Si2N2O (Cmc21), B–C complex (BSi–CN), charge -1, spin 1/2, about C1 symmetry, nucleus: Si with 1 O at 1.64 Å, 2 N at 1.73 to 1.74 Å and 1 C at 1.81 Å, 1.81 Å from the atom with the most spin; HSE06 (remark: the isotropic part lacks core polarization); ²⁹Si A-tensor principal component of least magnitude: 35.9 MHz; median-magnitude eigenvalue of A(²⁹Si): 41.3 MHz; largest-magnitude principal value of the ²⁹Si hyperfine tensor: 42.7 MHz
1T-HfS2 (P-3m1), Pb on Hf's site, with the pure elements as reservoirs; HSE06 (remark: a hybrid suits this metal reservoir poorly; not checked against measurements); formation energy with the Fermi level at midgap: 5.96 eV; thermodynamically stable charge state at EF = E_VBM + Eg/2: -1 e; charge-state -1 formation energy (EF at the VB maximum): 6.89 eV; charge-state -2 formation energy (EF at the VB maximum): 7.84 eV
CCHCHCHC adsorbate on the Al/Ru-terminated RuAl(110) facet; RPBE//rev-vdW-DF2 (remark: the same calculation in rev-vdW-DF2 missed its lab check); formation energy relative to CH4(g) and H2(g): 6.08 eV
the aqueous cleavage of the Si-O bond of Si(CF3)(OH)2-OSiH3 (a cluster model of a low-k film or a silane's monolayer) by HF2⁻, 3 further explicit waters, etchant at 1 mol/L, associative path; PBE0-D3(BJ)/SMD//B3LYP-D4 (remark: this method missed its lab check); ΔG(separated reactants → reactant complex) at 25 °C: 0.2 kJ mol⁻¹; relative Gibbs energy of TS1 (Si-F formation, 25 °C, separated reactants taken as zero): 22.3 kJ mol⁻¹; G_rel of the 1st intermediate (adduct, T = 25 °C, referenced to separated reactants): -8.9 kJ mol⁻¹; G(INT2, adduct) − G(separated reactants) at 25 °C: 22.4 kJ mol⁻¹; ΔG(separated reactants → Si-O cleavage TS3) at 25 °C: 22.7 kJ mol⁻¹; relative Gibbs energy of the post-reaction complex (25 °C, separated reactants as zero): -16.4 kJ mol⁻¹
amorphous mixed oxide of indium, gallium and zinc in the atomic proportions 10:1:1, O atom (neighbours In at 2.04 Å (which has 5 O), In at 2.11 Å (5 O), In at 2.14 Å (5 O); 2.62 Å from the defect) at an O vacancy (charge +2; the missing O was bonded to 4 In; nearest metals In at 2.1 Å, In at 2.4 Å, In at 2.4 Å, In at 2.7 Å and In at 3.6 Å); r²SCAN (remark: such values missed their lab check; a learned potential made the glass); ¹⁷O C_Q: 4.22 MHz; EFG asymmetry parameter η: 0.85
wurtzite ZnO (P63mc), Au at the Zn position (AuZn), net spin 1 μB at charge +2 and 0 μB at charge +1; r2SCAN + one-dimensional multiphonon theory with HSE06 coupling (remark: one charge would lose its carrier to a band; depends on the cell's size; from an extrapolated curve; other routes probably dominate; such values missed their lab check badly, and real capture can be far faster); direct nonradiative multiphonon electron capture cross section at T = 300 K, initial charge state +2: 5.6e-23 cm²
m-ZrO2, Ag at the Zr position (AgZr), charge +2, spin 1/2, about C1 symmetry, nucleus: O with 1 Ag at 2.06 Å and 3 Zr at 2.19 to 2.38 Å, 2.72 Å from the atom with the most spin; HSE06 (remark: a lower, rearranged state exists); l = 1 component of the spin population in the atom's PAW sphere: 0.034 electrons
a-In-Zn-O (cation ratio In:Zn = 1:2), O atom (bonded to 4 Zn; 3.14 Å from the defect) at an O vacancy with one H 3.9 Å away (charge -1; as H on metal; the missing O was bonded to 1 In and 3 Zn; the metals nearest to the vacant site are In at 1.7 Å, Zn at 1.8 Å, In at 2.4 Å, In at 2.5 Å and Zn at 3.2 Å); r²SCAN (remark: such values missed their lab check; a learned potential made the glass; it may ionize in a larger cell; metals trap two of the electrons, and in HSE06 such forms are almost never as stable as charge +1; includes a lasting rearrangement of the glass); ¹⁷O C_Q: -1.55 MHz; EFG asymmetry parameter η: 0.03
amorphous phase of WO3, reaction W-O + H2S → W-SH + H-O of one molecule with one W-O bond, at one 1.7 Å bond picked for a low transition state, with the attacked W bonded to 4 O, and the leaving O to 1 W; PBE0-D3(BJ) on r2SCAN+rVV10 geometries (remark: not checked against measurements; a learned potential made the glass; other bonds change too; its cells are open ones, with large voids; the search is unsure in glasses with a metal); E(pre-reaction complex) − E(empty glass) − E(free molecule): -0.77 eV
gaseous TeH(NEt2)⁻, doublet, in loosely held pieces, anion of: (diethylamido)hydridotellurium; ωB97X-D3(BJ); Hirshfeld charge of the tellurium atom: -0.76 e; Hirshfeld spin density on Te: 0.02
bare W(110) substrate, ordered monolayer of the thiol C18H38S (R-SH → RS* + ½ H2, R = octadecyl), 3.54 molecules per nm², 1 per cell; r2SCAN+rVV10 on rev-vdW-DF2 geometries (remark: not checked against measurements); average reaction energy per adsorbate (uncoated surface and gas as reference, negative = favourable): -4.07 eV; Φ_bare: 5.02 eV
reaction Al(N(CH3)2)(iPr-amd)* → Al(N(CH3)2)* + iPr-amd* on Al-terminated NiAl(100), iPr-amd: N,N'-diisopropylacetamidinate; optB88-vdW//rev-vdW-DF2 (remark: the same calculation in rev-vdW-DF2 missed its lab check); energy barrier for the surface reaction from the adsorbed initial state: 0.56 eV
zinc-blende Si0.5Ge0.5, Cd at the Si position (CdSi), an ordered alloy, charge -1, spin 1/2, about Cs symmetry, nucleus: Ge with 3 Si at 2.36 to 2.39 Å and 1 Cd at 2.52 Å, 4.14 Å from the atom with the most spin, mean of 2 alike; HSE06 (remark: sensitive to the k-mesh; the isotropic part lacks core polarization); ⁷³Ge principal hyperfine coupling constant of smallest magnitude: -2.03 MHz; ⁷³Ge A-tensor principal component (second largest in magnitude): -2.25 MHz; ⁷³Ge principal hyperfine coupling constant (largest in magnitude): -8.48 MHz
bare Ni(111) substrate, ordered monolayer of the sulfonic acid C4H10O3S (R-SO3H → RSO3* + ½ H2, R = butyl), 4.81 molecules per nm², 1 per cell; rev-vdW-DF2 (remark: this kind of calculation missed its lab check; such tilts were far too large); chain tilt with respect to the substrate normal: 32 degrees
ZrSiO4 (I41/amd), N on O's site next to Y on Zr's site, charge 0, spin 1, about Cs symmetry, nucleus: O with 1 Si at 1.60 Å and 2 Zr at 2.14 to 2.28 Å, 2.7 Å from the atom with the most spin, mean of 2 alike; r2SCAN on HSE06 geometries (remark: the sign means little, as η is near 1); ¹⁷O NQCC: -2.19 MHz
amorphous Ga-Zn oxide (Ga:Zn = 5:1), O atom (of those within 4 Å) whose 1s level changes most at an O vacancy (charge 0); r2SCAN with half a core hole (remark: such values missed their lab check; a learned potential made the glass; some sites include a lasting rearrangement of the glass); site-averaged oxygen K-edge X-ray absorption centroid shift (32 sites, each referenced to the same atom without the defect): -0.16 eV; first-moment (centroid) shift ΔE of the O K-edge absorption versus the same atom in the defect-free host, lowest of 32 sites: -0.79 eV; highest value over 32 sites of the oxygen K-edge X-ray absorption centroid shift, referenced to the same atom without the defect: 0.38 eV; standard deviation (1σ) of the O K-edge absorption centroid shift over 32 sites: 0.26 eV; centroid shift of the O K-edge X-ray absorption, same atom with versus without the defect, mean over 3 sites bonded to 2 Ga: -0.56 eV; shift in the centre of gravity of the O K-edge absorption with respect to the same atom in the absence of the defect, mean across the 14 sites with 2 Ga and 1 Zn bonded neighbours: -0.10 eV